DFT results

Q: What does r2SCAN+rVV10 give for monoclinic barium gadolinium iodide (BaGdI4) (C2/c)?
A: The enthalpy of formation is -1.76 eV per atom.

Task: estimate the r2SCAN result for tetragonal V2MoCo intermetallic (P4/mmm).
Answer: enthalpy of formation -0.11 eV per atom

Q: What does r2SCAN give for rhombohedral AgAu12Al6 intermetallic (R-3)?
A: The enthalpy of formation is -0.23 eV per atom.

Q: What does r2SCAN give for orthorhombic SrAuIn4 intermetallic (Pmma)?
A: The enthalpy of formation is -0.39 eV per atom.

Task: estimate the r2SCAN result for monoclinic Pd3Au2Zn4 intermetallic (C2/m).
Answer: enthalpy of formation -0.41 eV per atom

Task: estimate the r2SCAN result for orthorhombic calcium palladium phosphide (CaPdP) (Pmc2_1).
Answer: enthalpy of formation -1.13 eV per atom

Q: What does r2SCAN give for tetragonal lanthanum ruthenium zinc carbide (LaRu2Zn2C) (P4/mmm)?
A: The enthalpy of formation is -0.33 eV per atom.

Q: What does r2SCAN give for tetragonal La3RuPd2 intermetallic (P4/mmm)?
A: The enthalpy of formation is -0.58 eV per atom.

Task: estimate the r2SCAN result for hexagonal niobium aluminum tin carbide (Nb4AlSnC2) (P-6m2).
Answer: enthalpy of formation -0.53 eV per atom

Q: What does r2SCAN give for orthorhombic InNbO4 (indium niobate) (Cmmm)?
A: The enthalpy of formation is -2.46 eV per atom.

Task: estimate the r2SCAN result for monoclinic rubidium barium plutonium oxide (Rb3BaPu2O9) (Cm).
Answer: enthalpy of formation -2.49 eV per atom

Q: What does r2SCAN give for orthorhombic TaNb12Au3 intermetallic (Pmmm)?
A: The enthalpy of formation is -0.12 eV per atom.

Q: What does r2SCAN+rVV10 give for PmLuSe3 (Cmcm)?
A: The enthalpy of formation is -2.17 eV per atom.

Q: What does r2SCAN give for monoclinic Sc6P3SeS2 (C2/m)?
A: The enthalpy of formation is -1.92 eV per atom.

Q: What does r2SCAN+rVV10 give for monoclinic C6H8ClCuN2 (C2/c)?
A: The enthalpy of formation is -0.14 eV per atom.

Q: What does r2SCAN+rVV10 give for Ac3OsBr3 (P21/m)?
A: The enthalpy of formation is -1.40 eV per atom.